Calculated properties

According to HSE06, the (110) surface of Ag2HgGeSe2Te2 [Fmm2] (9.2 Å film) has a calculated VBM–CBM gap of 1.61 eV.
According to r2SCAN+rVV10, the (010) surface plane of AlNbO4 (aluminum orthoniobate) [C2/c, monoclinic] (slab thickness = 5.0 Å) has a calculated VBM–CBM gap of 3.69 eV.
At the HSE06 level, SnGeN2 [Ima2, orthorhombic] shows a calculated VBM–CBM gap of 1.36 eV.
According to HSE06, the (001) surface plane of CoNi2Se4 [C2/m, monoclinic] (slab thickness = 5.3 Å) has a calculated VBM–CBM gap of 0.00 eV.
According to rev-vdW-DF2, the (010) surface plane of SrTeO4 (strontium tellurate) [P2/c, monoclinic] (slab thickness = 18.1 Å) has a calculated VBM–CBM gap of 2.06 eV.
According to HSE06, the (100) surface plane of Ba2HgSbBi [Cmc2_1, orthorhombic] (slab thickness = 9.8 Å) has a calculated VBM–CBM gap of 1.26 eV.
According to PBEsol, the (001) surface plane of Hf2TaNbGe2 [Immm, orthorhombic] (slab thickness = 22.0 Å) has a calculated VBM–CBM gap of 0.00 eV.
According to HISS, ScAl5N6 [P31m, trigonal] has a calculated VBM–CBM gap of 5.95 eV.